First-principles data

cubic InSb(110)/chalcopyrite AgInTe2(110) interface
functional: r2SCAN+rVV10 with dielectric-dependent hybrid r2SCAN band edges
remark: not checked against measurements
ΔEv (InSb relative to AgInTe2): 0.50 eV
ΔEc (InSb relative to AgInTe2): -0.35 eV

WIr/AlN(000-1) interface
functional: DFT-r2SCAN
energy per unit interface area: 2.85 J m-2

orthorhombic BiVO4(010)/hexagonal AlN(11-20)
functional: r2SCAN+rVV10
W_sep: 2.14 J m-2
closest atomic contact across the interface: 1.79 angstrom
interfacial dipole energy: 0.96 eV

hexagonal perovskite Ba5Nb4O15(0001)/rhombohedral MgPdF6(0001) interface
functional: r2SCAN+rVV10 with HSE06 band edges
ΔEv (Ba5Nb4O15 relative to MgPdF6): 1.47 eV
ΔEc (Ba5Nb4O15 relative to MgPdF6): 1.33 eV